Simulation summary

At the PBEsol level, ordered Ta0.125Nb0.875 (Immm, no. 71) (remark: without LO-TO splitting) shows a highest phonon wavenumber at q = 0 (without LO–TO splitting) of 215 cm^-1.